We ran vdW-DF2 on a neutral vacant gold site (VAu) in AuBiLa in P6<sub>3</sub>/mmc (cell size N<sub>atoms</sub> = 36) (remark: doubtful) and found that its total magnetic moment per cell is 0.325 Bohr magnetons and its max. atomic spin moment m<sub>s</sub> is 0.025 Bohr magnetons.
When a neutral platinum self-interstitial (Pt<sub>i</sub>) in BaIrO<sub>6</sub>Pt in P312 (cell size N<sub>atoms</sub> = 27) is calculated with r²SCAN, the total magnetic moment per cell is 5 Bohr magnetons and the max. atomic spin moment m<sub>s</sub> is 0.704 Bohr magnetons.
When a neutral vacant iron site (VFe) (site 1 of 4) in Fe<sub>15</sub>Ni in Pm-3m (cell size N<sub>atoms</sub> = 32) is calculated with r2SCAN+rVV10 (remark: doubtful), the total magnetic moment per cell is 79.49 Bohr magnetons.
We ran SOGGA11 on tungsten replacing strontium (WSr) in rock-salt OSr (site fraction 1/16) and found that its total magnetic moment per cell is 2.001 Bohr magnetons and its max. atomic spin moment m<sub>s</sub> is 1.434 Bohr magnetons.
We ran GGA-PBEsol on a neutral mercury-on-selenium antisite defect (HgSe) (site 2 of 2) in Hg<sub>3</sub>SeTe<sub>2</sub> in P3m1 (cell size N<sub>atoms</sub> = 36) (remark: doubtful) and found that its total magnetic moment per cell is 0.189 Bohr magnetons and its max. atomic spin moment m<sub>s</sub> is 0.021 Bohr magnetons.
We ran EV93 on Hf substituting for Sc in wolframite-type ScNbO4 in P2/c (1 in 4) and found that its total magnetic moment per cell is 0.998 Bohr magnetons and its max. atomic spin moment m<sub>s</sub> is 0.583 Bohr magnetons.
When a neutral vacant nitrogen site (VN) in As<sub>4</sub>Ga<sub>4</sub>InN in R3m (cell size N<sub>atoms</sub> = 40) is calculated with HSE (remark: doubtful), the total magnetic moment per cell is 0.250 Bohr magnetons and the max. atomic spin moment m<sub>s</sub> is 0.009 Bohr magnetons.
When a substitutional B impurity at the Cu site (5-fold site) in alpha-Cu$_{3}$V$_{2}$O$_{8}$ in P$\bar{1}$ (1 in 6) is calculated with PBEsol+U, the total magnetic moment per cell is 3.999 Bohr magnetons and the max. atomic spin moment m<sub>s</sub> is 0.703 Bohr magnetons.
We ran r2SCAN+D4 on arsenic replacing sulfur (AsS) (site 1 of 5) in HgS<sub>5</sub>Se<sub>2</sub>Zn<sub>6</sub> in Cm (site fraction 1/15) (remark: doubtful) and found that its total magnetic moment per cell is 0.250 Bohr magnetons and its max. atomic spin moment m<sub>s</sub> is 0.080 Bohr magnetons.
We ran GGA-PBEsol on a neutral vacant silicon site (VSi) in Li<sub>4</sub>N<sub>6</sub>Si<sub>2</sub>Sr<sub>3</sub> in C2/m (cell size N<sub>atoms</sub> = 45) (remark: doubtful: the moment doesn't fit the electron count, so bands are partly filled on this k-mesh) and found that its total magnetic moment per cell is 3.511 Bohr magnetons and its max. atomic spin moment m<sub>s</sub> is 0.702 Bohr magnetons.
We ran r²SCAN on palladium replacing iron (PdFe) in FeLa<sub>2</sub>LiO<sub>6</sub> in R-3 (site fraction 1/4) (remark: not the ground state) and found that its total magnetic moment per cell is 10 Bohr magnetons and its max. atomic spin moment m<sub>s</sub> is 2.450 Bohr magnetons.
When cadmium replacing aluminum (CdAl) (site 2 of 2) in Al<sub>2</sub>GaN<sub>5</sub>Sc<sub>2</sub> in R3m (site fraction 1/8) is calculated with r²SCAN, the total magnetic moment per cell is 1 Bohr magnetons and the max. atomic spin moment m<sub>s</sub> is 0.118 Bohr magnetons.
We ran r2SCAN+D3(BJ) on phosphorus replacing oxygen (PO) (next to 2 Ba and 2 La) in BaLa<sub>2</sub>O<sub>4</sub> in Cmcm (6.25% P doping) and found that its total magnetic moment per cell is 1 Bohr magnetons and its max. atomic spin moment m<sub>s</sub> is 0.585 Bohr magnetons.
When antimony replacing sulfur (SbS) (site 3 of 5) in Pb<sub>3</sub>S<sub>5</sub>Zn<sub>2</sub> in Cm (site fraction 1/15) is calculated with WC (remark: doubtful), the total magnetic moment per cell is 0.263 Bohr magnetons and the max. atomic spin moment m<sub>s</sub> is 0.034 Bohr magnetons.
When aluminum replacing nickel (AlNi) in La<sub>2</sub>NiO<sub>6</sub>Pt in C2/m (site fraction 1/4) is calculated with r2SCAN+rVV10 (remark: not the ground state), the total magnetic moment per cell is 5 Bohr magnetons and the max. atomic spin moment m<sub>s</sub> is 1.530 Bohr magnetons.
When selenium replacing germanium (SeGe) in spinel GeNi<sub>2</sub>O<sub>4</sub> (site fraction 1/8) is calculated with GGA-PBEsol, the total magnetic moment per cell is 32 Bohr magnetons and the max. atomic spin moment m<sub>s</sub> is 1.562 Bohr magnetons.
We ran PBEsol+SOC on platinum replacing aluminum (PtAl) in 3R-AlCuO<sub>2</sub> (site fraction 1/16) and found that its total magnetic moment per cell is 0.985 Bohr magnetons, its max. atomic spin moment m<sub>s</sub> is 0.521 Bohr magnetons and its largest absolute orbital contribution to an atom's magnetic moment is 0.066 Bohr magnetons.
We ran PBEsol+U on vanadium replacing manganese in MnO<sub>4</sub>Ti in I-4m2 (site fraction 1/5) and found that its total magnetic moment per cell is 13 Bohr magnetons and its max. atomic spin moment m<sub>s</sub> is 3.281 Bohr magnetons.
When Li substituting for Mg in RbNaMg2Bi2 in P4mm (1 in 8) is calculated with TPSS (remark: doubtful), the total magnetic moment per cell is 0.274 Bohr magnetons and the max. atomic spin moment m<sub>s</sub> is 0.050 Bohr magnetons.
We ran mBJ on calcium replacing tantalum (CaTa) in M-O<sub>4</sub>TaY (site fraction 1/4) and found that its total magnetic moment per cell is 1 Bohr magnetons and its max. atomic spin moment m<sub>s</sub> is 0.740 Bohr magnetons.
When Ag substituting for Cd in H2CdO2 in Cm (1 in 6) is calculated with GGA-PBEsol, the total magnetic moment per cell is 1 Bohr magnetons and the max. atomic spin moment m<sub>s</sub> is 0.442 Bohr magnetons.
When fluorine replacing oxygen (FO) in Cs<sub>4</sub>CuO<sub>2</sub>RbSe in P4/mmm (site fraction 1/8) is calculated with GGA-PBEsol (remark: doubtful: the moment doesn't fit the electron count, so bands are partly filled on this k-mesh), the total magnetic moment per cell is 0.558 Bohr magnetons and the max. atomic spin moment m<sub>s</sub> is 0.006 Bohr magnetons.
We ran r2SCAN+D3(BJ) on a neutral vacant hafnium site (VHf) in HfO<sub>6</sub>Sr<sub>4</sub> in R-3c (cell size N<sub>atoms</sub> = 44) and found that its total magnetic moment per cell is 4 Bohr magnetons and its max. atomic spin moment m<sub>s</sub> is 0.546 Bohr magnetons.
We ran r2SCAN+D3(BJ) on gallium replacing mercury (GaHg) in CdHgMg<sub>2</sub>Te<sub>4</sub> in P3m1 (site fraction 1/4) (remark: doubtful: the moment doesn't fit the electron count, so bands are partly filled on this k-mesh) and found that its total magnetic moment per cell is 0.556 Bohr magnetons and its max. atomic spin moment m<sub>s</sub> is 0.120 Bohr magnetons.
When As substituting for O (5-fold site) in BaAl2O4 in P6322 (3.12% As) is calculated with GGA-PBEsol, the total magnetic moment per cell is 1 Bohr magnetons and the max. atomic spin moment m<sub>s</sub> is 0.427 Bohr magnetons.
When a neutral F vacancy (site 3 of 4) in BaBr2F8 in I-4 (44-atom cell) is calculated with rMS-RPBEl, the total magnetic moment per cell is 0.999 Bohr magnetons and the max. atomic spin moment m<sub>s</sub> is 0.440 Bohr magnetons.
When bismuth replacing selenium (BiSe) in FrScSe<sub>2</sub> in P6<sub>3</sub>/mmc (site fraction 1/16) is calculated with vdW-DF-cx (remark: doubtful: the moment doesn't fit the electron count, so bands are partly filled on this k-mesh), the total magnetic moment per cell is 0.556 Bohr magnetons and the max. atomic spin moment m<sub>s</sub> is 0.213 Bohr magnetons.
We ran HSE on tin replacing iron (SnFe) in AcFeO<sub>4</sub>Sr in I4mm (site fraction 1/5) and found that its total magnetic moment per cell is 19 Bohr magnetons and its max. atomic spin moment m<sub>s</sub> is 3.984 Bohr magnetons.
When iron replacing niobium (FeNb) in a sheet of NbTe<sub>2</sub> (site fraction 1/12) is calculated with r²SCAN (remark: doubtful: the moment doesn't fit the electron count, so bands are partly filled on this k-mesh), the total magnetic moment per cell is 8.817 Bohr magnetons and the max. atomic spin moment m<sub>s</sub> is 2.429 Bohr magnetons.
When manganese replacing rhodium (MnRh) in IrPtRh<sub>2</sub> in P4/mmm (site fraction 1/16) is calculated with HSE (remark: doubtful), the total magnetic moment per cell is 0.005 Bohr magnetons.
When La substituting for Ca in CaInAlF6 in P312 (1 in 6) is calculated with r²SCAN, the total magnetic moment per cell is 1 Bohr magnetons and the max. atomic spin moment m<sub>s</sub> is 0.108 Bohr magnetons.
We ran MS-B86bl on P substituting for S in HfSn3S2Se6 in P2/m (1 in 4) and found that its total magnetic moment per cell is 0.926 Bohr magnetons and its max. atomic spin moment m<sub>s</sub> is 0.266 Bohr magnetons.